Calculated properties

When AgAu3O10Ru2 (Pmm2, #25) is calculated with r2SCAN+D3(BJ) (remark: doubtful: the cell and its end members may not have kept one structure), the mixing energy relative to RuAg2O5 and RuAu2O5 in the I4mm structure is -30.72 meV atom⁻¹.

We ran r2SCAN on Ni3PtV6 (Amm2, #38) and found that its atomic volume is 12.5 Å³ per atom.

We ran PBEsol on Au3Yb7 (P6_3mc, #186) (remark: doubtful: the average over energy may be far from the value at the Fermi level itself, and can even change the other way) and found that its density of states within about 0.4 eV of the Fermi energy is 6.555 states/eV per atom.

We ran vdW-DF3-opt2 on LaTi2Ga4 (I4/mmm) and found that its theoretical bandgap is 0.00 eV.